DFT results

At the r2SCAN level, Mg2RuIn2Ga in C2/m (remark: doubtful: the cell and its end members may not have kept one structure) shows a mixing energy relative to Mg2RuGa3 and Mg2RuIn3 in the R-3m structure of 21.35 meV per atom.
According to r2SCAN, tetragonal lanthanum titanium aluminum germanide (LaTiAlGe2) in I-4m2 has a volume per atom of 20 A^3/atom.
According to LDA, trigonal cesium yttrium bismuth hydride (CsYBiH) in P3m1 has an E_form of -0.5 eV atom⁻¹.
At the AM05 level, AuIn2 in Fm-3m (+1.6% uniaxial strain along [111]) shows a lowest zone-center optical phonon frequency (negative if imaginary) of 116.4 cm^-1.
According to r2SCAN, rhombohedral CdSiF6 in R-3 (-2% biaxial strain in the (10-10) plane) has a lowest zone-center optical phonon frequency (negative if imaginary) of 128.4 cm^-1.
At the LDA+SOC level, tetragonal CdFrI2Cl in P4/mmm shows a volume per atom of 35 A^3/atom.
According to PBEsol, rhombohedral sodium rubidium thallium iodide (NaRb2TlI6) in R-3 has an E_form of -1.1 eV atom⁻¹.
At the HSE06 level, orthorhombic KRbBr2F2 in Cmcm (-1.5% biaxial strain in the (100) plane) shows a calculated band-gap energy of 3.4 eV.
At the PET-OMAD-S (machine-learned potential) level, Ag2Al2Se3Te in C2 shows a lowest zone-center optical phonon frequency (negative if imaginary) of 23.26 cm^-1.
According to PET-MAD-S 1.6 (machine-learned potential), rhombohedral B7P2As3Sb2 in R3m has an elastic constant C44 of 99.53 GPa, a ν (Hill average) of 0.172, an empirically estimated Vickers hardness of 16.85 GPa, an aggregate compressional wave velocity VP of 7.494 km/s, a speed of sound (shear waves, polycrystal) of 4.715 km/s and a Debye temperature (elastic) of 636.4 K.
According to PET-OMat-S+D3(BJ) (machine-learned potential), Zn2Cd2SSe2Te in Amm2 has a volume per atom of 26 A^3/atom.
At the HSE06 level, rhombohedral scandium zinc oxide (Sc2ZnO4) in R3m shows a calculated band-gap energy of 4.5 eV.
At the PBEsol level, tetragonal calcium rhodium phosphide (CaRhP) in I4_1md shows an E_form of -1.0 eV atom⁻¹.
According to rVV10, trigonal Hf3S4Se2 in P31m has an incompressibility of 38 GPa.
According to HSE06, tetragonal magnesium gallium selenide (MgGa2Se4) in P-42m (remark: without LO-TO splitting) has a highest phonon wavenumber at q = 0 (without LO–TO splitting) of 295 cm^-1.
According to PBEsol, tetragonal copper titanium selenide (Cu4TiSe4) in I-42m has an εs of 12.